Computed values

compound; space group; case; functional; result
AlB4N5; I-4; uniaxial [001] strain of -3%; HSE; mean electron mass 0.43 m_e
V2ZnMgO6; Amm2; spin-parallel state; r²SCAN0; net moment 0.20 μB/atom